Computed values

At the PBE level, Nb [Im-3m] shows a lattice constant a of 3.308 Å, a density of 8.525 g/cm³ and a mean distance to the nearest neighbour of 2.865 Å. When it is measured, a = 3.3 Å (293 K, X-ray diffraction) and the density is 8.57 g/cm³ (cubic, 298 K). According to LDA, SrCaHf2O6 [P4/mmm] (at 2 GPa) has a lattice constant a of 5.705 Å, a lattice constant c of 4.034 Å, a density of 7.344 g/cm³, a mean distance to the nearest neighbour of 2.183 Å, a shortest distance from Ca to its first shell of neighbours of 2.844 Å and a longest distance from Ca to its first shell of neighbours of 2.853 Å. At the PBE+D3(BJ) level, WMoS4 [P-6m2] (+1.2% uniaxial strain along [0001]) shows a lattice constant a of 3.150 Å, a lattice constant c of 12.25 Å, a density of 6.440 g/cm³, a mean distance to the nearest neighbour of 2.404 Å, a shortest distance from W to its first shell of neighbours of 2.408 Å and a longest distance from W to its first shell of neighbours of 2.408 Å. According to PBEsol, SrCaPb2S6 [I-42m] has a lattice constant a of 6.890 Å, a lattice constant c of 11.25 Å, a density of 4.568 g/cm³ and a mean distance to the nearest neighbour of 2.564 Å. According to PBEsol, an ultrathin sheet of MoO3 has a lattice constant a of 3.678 Å, a lattice constant b of 3.855 Å, a mean distance to the nearest neighbour of 1.761 Å, a height between the outermost atoms of 6.271 Å and a shortest distance from Mo to its first shell of neighbours of 1.673 Å. At the rev-vdW-DF2 level, GeBiSbTe4 [R3m] (-0.5% biaxial strain in the (0001) plane) shows a lattice constant a of 4.299 Å, a lattice constant c of 41.58 Å, a density of 6.841 g/cm³, a mean distance to the nearest neighbour of 3.018 Å, a shortest distance from Bi to its first shell of neighbours of 3.087 Å and a longest distance from Bi to its first shell of neighbours of 3.219 Å. According to PBEsol, TiGeSi2N4O2 [P1] has a lattice constant a of 5.080 Å, a lattice constant b of 5.428 Å, a lattice constant c of 5.433 Å, a density of 3.309 g/cm³, a mean distance to the nearest neighbour of 1.717 Å and a shortest distance from O to its first shell of neighbours of 1.643 Å. At the r²SCAN level, La3Ni2B2N3 [I4/mmm] (+2.4% biaxial strain in the (001) plane) shows a lattice constant a of 3.847 Å, a lattice constant c of 19.51 Å, a density of 6.873 g/cm³, a mean distance to the nearest neighbour of 2.023 Å, a shortest distance from La to its first shell of neighbours of 2.507 Å and a longest distance from La to its first shell of neighbours of 2.721 Å. As measured, unstrained La3Ni2B2N3 (tetragonal, I4/mmm) has a = 3.712 Å and a density of 6.942 g/cm³ (calculated from X-ray cell). At the PBEsol level, hexagonal VSi2 (+3% biaxial strain in the (0001) plane) shows a lattice constant a of 4.661 Å, a lattice constant c of 6.261 Å, a density of 4.529 g/cm³, a mean distance to the nearest neighbour of 2.475 Å, a shortest distance from V to its first shell of neighbours of 2.492 Å and a longest distance from V to its first shell of neighbours of 2.723 Å. Experiment gives unstrained VSi2 (C40, P6222) a = 4.56, c = 6.36 Å. Experiment gives unstrained VSi2 (CrSi2 type, P6222) a density of 4.71 g/cm³ (X-ray). At the PBE level, InGaN2 [P3m1] (-1% biaxial strain in the (0001) plane) shows a lattice constant a of 3.364 Å, a lattice constant c of 5.593 Å, a density of 6.438 g/cm³, a mean distance to the nearest neighbour of 2.010 Å, a shortest distance from N to its first shell of neighbours of 1.943 Å and a longest distance from N to its first shell of neighbours of 2.194 Å. At the r²SCAN level, Pt2HgTe3 [P-3m1] (-1% biaxial strain in the (0001) plane) shows a lattice constant a of 7.877 Å, a lattice constant c of 5.625 Å, a density of 10.70 g/cm³, a mean distance to the nearest neighbour of 2.676 Å, a shortest distance from Pt to its first shell of neighbours of 2.625 Å and a longest distance from Pt to its first shell of neighbours of 2.886 Å. At the LDA level, Ta2NbCN2 [Amm2] shows a lattice constant a of 2.883 Å, a lattice constant b of 9.094 Å, a lattice constant c of 5.146 Å, a density of 12.18 g/cm³ and a mean distance to the nearest neighbour of 2.078 Å. According to PBE, TaSbO5 [I4mm] (at 4.5 GPa) has a lattice constant a of 5.299 Å, a lattice constant c of 9.036 Å, a density of 5.010 g/cm³, a mean distance to the nearest neighbour of 1.887 Å, a shortest distance from O to its first shell of neighbours of 1.844 Å and a longest distance from O to its first shell of neighbours of 1.921 Å. At the r²SCAN level, SiC [Cm] shows a lattice constant a of 10.88 Å, a lattice constant b of 2.819 Å, a lattice constant c of 4.516 Å, a density of 3.163 g/cm³, a mean distance to the nearest neighbour of 1.749 Å and a β of the conventional cell of 114.2 °. When SiC (6H, P63mc) is measured, the density is 3.21 g/cm³. According to PBE, Tb2Ni17Si8P [Fmmm] has a lattice constant a of 10.76 Å, a lattice constant b of 11.22 Å and a lattice constant c of 11.44 Å. According to PBE, ZnSO4 [F-43m] (at 6 GPa) has a lattice constant a of 7.679 Å, a density of 2.368 g/cm³, a mean distance to the nearest neighbour of 1.526 Å, a shortest distance from O to its first shell of neighbours of 1.458 Å, a longest distance from O to its first shell of neighbours of 1.458 Å and a change in volume of -6.732 %. Measurements on ZnSO4 (orthorhombic, Pnma) at ambient pressure find a density of 3.8 g/cm³ (298 K).